Simulation summary

We ran r2SCAN+rVV10 on SnNiF8 [No. 2] (temperature: 400, phases: crystal) and found that its crystal volume V at T = 400 K from ab initio MD is 12.44 Å³ per atom.